bismuth indate (1 1 1) surface [C2/c], terminated by half a plane of O, with Bi beneath by r²SCAN → E − E_VBM of occupied surface states 0.20 eV, depth of empty surface states below the conduction band minimum 0.46 eV, mean in-plane tensile surface stress 0.8 N/m